Calculated properties

compound & case & method & remark & activation energy from the adsorbed state [eV] & overall activation energy (maximum energy rise from any state to any later state, desorption included) [eV] \\
\hline
β-Si₃N₄(0001) with a mixed termination of 6.0 NH₂ nm⁻² and 6.0 NH nm⁻² & etch step (*N)2(*NH)GeF + HF(g) + H2O(g) → (*N)2GeF2···*NH2 + H2O(g) (HF adding across the Ge-N back bond (to *NH), with H2O as the proton's relay; Ge in place of the reacting Si atom), simulation box with 1.50 nm² in-plane area & HSE06-D3(BJ)//r²SCAN+rVV10 with a CCSD(T) cluster correction & r2SCAN+rVV10 missed its lab check on barriers; a proton is already shared or passed in the adsorbed state & 1.33 & 1.33 \\